| compound | symmetry | case | theory | result |
|---|---|---|---|---|
| CaY2Cu2Al7 | R-3m | Cd on the Al site (Cd_Al) (6-fold site), 1-in-28 replacement | HISS | N(E) within ~0.4 eV of EF 0.296 states/eV per atom |
| CaZn3Ga | I4mm | In substituting for Ga, 1 in 5 | HSE06 | N(E) within ~0.4 eV of EF 0.354 states/eV per atom |
| Ba8CuPt15 | R-3m | - | r2SCAN+SOC | N(E) within ~0.4 eV of EF 0.453 states/eV per atom |
| WMoRhCo5 | Amm2 | - | PBEsol | N(E) within ~0.4 eV of EF 0.853 states/eV per atom; spin polarization P close to the Fermi level -3.50 %; highest spin moment of any atom 0.464 μB |
| Ba2Au6Ge3 | P31m | - | HSE06 | N(E) within ~0.4 eV of EF 0.362 states/eV per atom |
| TaWMoP3 | R3 | V substituting for W, 1 in 4 | rMS-RPBEl | N(E) within ~0.4 eV of EF 0.456 states/eV per atom |
| rhombohedral Y2Fe17N3 | R-3m | neutral Fe vacancy (V_Fe) (site 2 of 4), supercell of 44 atoms | r2SCAN+rVV10 | N(E) within ~0.4 eV of EF 0.514 states/eV per atom; spin polarization P close to the Fermi level -25.77 %; net magnetic moment of the simulation cell (spin only) 86 μB; highest spin moment of any atom 3.002 μB |
| ordered Hf0.25Zr0.75P | P3m1 | - | r2SCAN+SOC | N(E) within ~0.4 eV of EF 0.289 states/eV per atom |
| TiCoNiCu | F-43m | Rh on the Ni site (Rh_Ni), 1-in-8 replacement | r2SCAN+rVV10 | N(E) within ~0.4 eV of EF 0.471 states/eV per atom |
| Y3AsS2 | Immm | - | PBEsol | N(E) within ~0.4 eV of EF 0.363 states/eV per atom |
| Sr2PtNi3Sb4 | P-4m2 | neutral Sb-on-Ni antisite (5-fold site), 30-atom cell | PBEsol | N(E) within ~0.4 eV of EF 0.456 states/eV per atom |
| full-Heusler FeCo2Ga | - | - | r2SCAN-L | N(E) within ~0.4 eV of EF 0.367 states/eV per atom; spin polarization P close to the Fermi level 13.02 %; highest spin moment of any atom 2.785 μB |
| Cr3Ir | Pm-3n | - | rev-vdW-DF2 | N(E) within ~0.4 eV of EF 1.397 states/eV per atom |
| SnSb3 | Pmm2 | As on the Sb site (As_Sb) (next to 2 Sb and 4 Sn), 1-in-24 replacement | PBEsol | N(E) within ~0.4 eV of EF 0.475 states/eV per atom |
| Y3AlN | Cmcm | neutral Y vacancy (V_Y) (14-fold site), supercell of 30 atoms | PBEsol | N(E) within ~0.4 eV of EF 0.739 states/eV per atom |
| HfCoAl | P31m | - | PBEsol | N(E) within ~0.4 eV of EF 0.695 states/eV per atom |
| Au3Cu2 | R-3m | Pt substituting for Au (next to 9 Au and 3 Cu), 1 in 21 | r2SCAN | N(E) within ~0.4 eV of EF 0.294 states/eV per atom |
| V6B3C | C2/m | - | PBEsol | N(E) within ~0.4 eV of EF 0.526 states/eV per atom; Hill-averaged shear modulus GH 140.3 GPa; Young's modulus E in the Hill approximation 355.5 GPa; highest Γ-point phonon frequency of the simulation cell 808.5 cm-1; enthalpy of mixing ΔH_mix from the Cmcm end members V3C2 and V3B2 -73.74 meV/atom; νH 0.267 |
| PtPd2Te3Se3 | P3m1 | neutral Te-on-Pt antisite, 36-atom cell | PBEsol | N(E) within ~0.4 eV of EF 0.418 states/eV per atom |
| Ag5Pb2O6 | P-31m | Cd substituting for Ag (3-fold site), 1 in 10 | PBEsol | N(E) within ~0.4 eV of EF 0.157 states/eV per atom |
| Ag3Al5 | P2/m | neutral Ag-on-Al antisite defect (Ag_Al) (next to 4 Ag and 8 Al), supercell of 32 atoms | PBEsol | N(E) within ~0.4 eV of EF 0.314 states/eV per atom |
| LaTa2Ru3 | P4/mmm | neutral interstitial Ru (Ru_i), supercell of 24 atoms | r2SCAN+SOC | N(E) within ~0.4 eV of EF 0.581 states/eV per atom |
| ScPd7P2 | I4/mmm | - | N12 | N(E) within ~0.4 eV of EF 0.389 states/eV per atom |
| Y8GaTe4S3 | R-3m | - | rev-vdW-DF2 | N(E) within ~0.4 eV of EF 0.398 states/eV per atom |